Simulation summary

According to GGA-PBEsol, the (100) facet of tetragonal Sc4Bi2O [I4/mmm] (film thickness 10.7 Å) has an average nearest-neighbor distance of 2.474 angstrom, an extent of the slab's atomic coordinates along the surface normal of 8.714 angstrom and a closest atom–atom distance of 2.100 angstrom.

According to r²SCAN, the (0001) facet of rhombohedral Au6AgSn8 [R-3] (film thickness 12.5 Å) has an average nearest-neighbor distance of 2.816 angstrom, an extent of the slab's atomic coordinates along the surface normal of 10.20 angstrom and a closest atom–atom distance of 2.756 angstrom.

At the GGA-PBEsol level, the (100) surface of CaMnSb2 [P4/nmm] (10.7 Å film) (remark: not the ground state) shows an average nearest-neighbor distance of 2.792 angstrom, an extent of the slab's atomic coordinates along the surface normal of 8.801 angstrom and a closest atom–atom distance of 2.472 angstrom.

At the r²SCAN level, the (010) facet of orthorhombic Ti2Mo3Si3 [Ibam] (film thickness 9.7 Å) shows an average nearest-neighbor distance of 2.506 angstrom, an extent of the slab's atomic coordinates along the surface normal of 8.599 angstrom and a closest atom–atom distance of 2.424 angstrom.